Calculations on a Li dopant on a W site in tungsten diarsenide (C2/m, #12) (1 in 12) with HSE06 (remark: doubtful: it includes the strain energy of another functional's geometry) yield a substitution energy E_sub of -0.35 eV. With r2SCAN, we obtain for Ta2NbGa2 (P4/mbm, #127) a N(E) within ~0.2 eV of EF of 0.322 states/eV per atom.